delafossite CoPtO2, +1.5% shear deformation between [0001] and [11-20]
functional: r²SCAN
electron-phonon coupling parameter: 0.065
average distance an electron travels between collisions at 300 K: 66.36 nm

orthorhombic PtRhY in Imma
functional: r²SCAN
electron-phonon coupling parameter: 0.548
average distance an electron travels between collisions at 300 K: 3.611 nm